{"formula": "bare Mo(110)", "case": "W atom (in F5W; bonded to 5 F, and to 2 Mo of the surface) of the adsorbed product of the step WF6 → WF5* + F*, coverage 0.89 per nm²", "xc": "RPBE ΔSCF on r2SCAN+rVV10 geometries", "remark": "not checked against measurements; the product may have lower forms; less sure for a transition metal in a compound", "W 4f7/2 CLS relative to W coordinated to 6 F in an isolated WF6 molecule, with the pre-adsorption surface work function added [eV]": -7.93}
{"formula": "(0001)-oriented crystalline SiO2 (α-quartz) with 9.7 geminal surface hydroxyls per nm²", "case": "W atom (in C12H31N4W; bonded to 4 N, and to O of the surface) of reacted W(NtBu)2(NMe2)2 (turned into C12H31N4W (with H from the slab, on O)), coverage = 0.70/nm2", "xc": "HSE06 ΔSCF on r2SCAN+rVV10 geometries", "remark": "not checked against measurements; other products may be lower; less sure for a transition metal in a compound", "core-level W 4f7/2 binding-energy shift (relative to W bonded to 4 N in gaseous W(NtBu)2(NMe2)2) [eV]": 0.52}